Calculations on WC-type NbN (P-6m2) (+0.75% biaxial strain in the (11-20) plane) with revPBE+SOC yield a N(E) within ~0.2 eV of E_F of 0.106 states/eV per atom. With PW91, we obtain for MoN (P-62m) (on the lattice of TaN) a N(E) within ~0.2 eV of E_F of 0.993 states/eV per atom.